DFT results

* bare Cu(111), reaction AlCl3 → AlCl2* + Cl* at a full inhibitor layer of aniline (bound by aniline → C6H6N* + ½ H2; 5.4 per nm²), 1.48 nm² cell: rev-vdW-DF2//r²SCAN+rVV10 (remark: not checked against measurements; an inhibitor lifts off the surface, over an unknown barrier; includes a rearrangement of the surface; the top may be a constrained point on the way into the layer) apparent activation energy relative to the separated reactants -0.02 eV, change in transition-state energy due to the inhibitor (inhibited − uninhibited, most favorable site on each) 1.01 eV
* bare amorphous Al2O3, reaction Mo(PhEt)2 → Mo(PhEt)* + PhEt (Mo(PhEt)2 = bis(ethylbenzene)molybdenum), 1.11 nm² cell: r²SCAN+rVV10 (remark: this method missed its lab check on barriers; a lower path may exist; from a constrained structure, not a true saddle; one patch of a glass that a learned potential made) apparent activation energy relative to the separated reactants -0.41 eV
* bare TiN(100), reaction [C4H7O]* + Mo(PhEt)2 → [C4H7O]Mo(PhEt)* + PhEt (Mo(PhEt)2 = bis(ethylbenzene)molybdenum) at a full inhibitor layer of butanal (bound by butanal → C4H7O* + ½ H2; 5.6 per nm²), less one molecule per cell,, 1.78 nm² cell: rev-vdW-DF2//r²SCAN+rVV10 (remark: not checked against measurements; from a constrained structure, not a true saddle; the true top may be higher) apparent activation energy relative to the separated reactants 0.80 eV
* bare Ru(0001) slab, reaction [C2H5S]* + Hf(NMe2)4 → NMe2* + [C2H5S]Hf(NMe2)3 (Hf(NMe2)4 = tetrakis(dimethylamido)hafnium) at a full inhibitor layer of diethyl disulfide (bound by Et2S2 → 2 C2H5S*; 2.5 per nm²), less one molecule per cell,, 1.57 nm² surface unit cell: rev-vdW-DF2//r²SCAN+rVV10 (remark: not checked against measurements; an unconfirmed saddle) apparent activation energy relative to the separated reactants 0.03 eV, activation energy E<sub>a</sub> referenced to the adsorbed state 0.89 eV
* OH-terminated amorphous HfO<sub>2</sub> (6.7 OH nm⁻²), reaction [C3H7O]* + HfCl4 → Cl* + [C3H7O]HfCl3 at a full inhibitor layer of isopropanol (bound by iPrOH + OH* → C3H7O* + H2O; 5.0 per nm²), 1.19 nm² surface unit cell: optB88-vdW//r²SCAN+rVV10 (remark: not checked against measurements; one patch of a glass that a learned potential made; other bonds change too; the top may be a constrained point on the way into the layer) apparent activation energy relative to the separated reactants 0.43 eV
* dried a-SiO<sub>2</sub> with strained, exposed Si sites and 1.4 free OH/nm², reaction [C6H5N]H* + Ru(EtCp)2 → [C6H5N]Ru(EtCp)* + EtCpH (Ru(EtCp)2 = bis(ethylcyclopentadienyl)ruthenium) at a full inhibitor layer of aniline (bound by aniline → C6H6N* + H*; 1.4 per nm²), less one molecule per cell,, 1.45 nm² surface unit cell: r²SCAN+rVV10 (remark: not checked against measurements; one patch of a glass that a learned potential made; the slab has a lower form) apparent activation energy relative to the separated reactants 1.78 eV, adsorbed-product state energy with respect to the isolated reactants 0.72 eV, ΔE<sub>rxn</sub> (separated reactants → separated products) 2.05 eV
* bare W(110), reaction SiH2(NEt2)2 → SiH(NEt2)2* + H* (SiH2(NEt2)2 = bis(diethylamino)silane) at a full inhibitor layer of aniline (bound by aniline → C6H6N* + ½ H2; 2.7 per nm²), less one molecule per cell,, 1.48 nm² cell: r²SCAN+rVV10 (remark: not checked against measurements; an unconfirmed saddle) apparent activation energy relative to the separated reactants -2.66 eV, change in transition-state energy due to the inhibitor (inhibited − uninhibited, most favorable site on each) 1.29 eV
* bare Mo(110) slab, reaction MoF6 → MoF4* + F* + F* at a full inhibitor layer of butanal (bound by butanal → C4H7O* + ½ H2; 5.9 per nm²), 1.54 nm² surface unit cell: r²SCAN+rVV10 (remark: not checked against measurements; the inhibitors move aside, over an unknown barrier; the top may be a constrained point on the way into the layer) apparent activation energy relative to the separated reactants -0.06 eV
* amorphous Si<sub>3</sub>N<sub>4</sub> with surface densities of 4.3 NH<sub>2</sub> and 4.3 NH per nm², reaction [C9H21NO3Si]H* + Hf(NMe2)4 → [C9H21NO3Si]Hf(NMe2)3* + HNMe2 (Hf(NMe2)4 = tetrakis(dimethylamido)hafnium) at a full inhibitor layer of (3-aminopropyl)triethoxysilane (bound by APTES → SiC9H22NO3* + H*; 1.7 per nm²), 1.16 nm² surface unit cell: r²SCAN+rVV10 (remark: not checked against measurements; an unconfirmed saddle; its edge-sharing tetrahedra may be unusually reactive; one patch of a glass that a learned potential made; the reference layer relaxed to a lower form; the slab has a lower form) apparent activation energy relative to the separated reactants -0.25 eV, activation energy E<sub>a</sub> referenced to the adsorbed state 0.70 eV
* bare Pt(111) slab, reaction Ru(tmm)(CO)3 → C7H5O3Ru* + H* (by C-H scission; Ru(tmm)(CO)3 = tricarbonyl(trimethylenemethane)ruthenium) at a full inhibitor layer of pyridine (bound by pyridine → C5H4N* + ½ H2; 4.2 per nm²), less one molecule per cell,, 1.67 nm² surface unit cell: r²SCAN+rVV10 (remark: not checked against measurements; the inhibitors move aside, over an unknown barrier; the top may be a constrained point on the way into the layer) apparent activation energy relative to the separated reactants 0.06 eV, change in transition-state energy due to the inhibitor (inhibited − uninhibited, most favorable site on each) 3.09 eV
* bare cubic TaN(100), distorted, reaction [C6H5N]H* + Hf(NMe2)4 → [C6H5N]Hf(NMe2)3* + HNMe2 (Hf(NMe2)4 = tetrakis(dimethylamido)hafnium) at a full inhibitor layer of aniline (bound by aniline → C6H6N* + ½ H2; 3.9 per nm²), 1.54 nm² surface unit cell: r²SCAN+rVV10 (remark: not checked against measurements; from a constrained structure, not a true saddle; its electronic state is in doubt; the ideal slab's distortion is peculiar to this cell) apparent activation energy relative to the separated reactants 3.61 eV, activation energy E<sub>a</sub> referenced to the adsorbed state 4.44 eV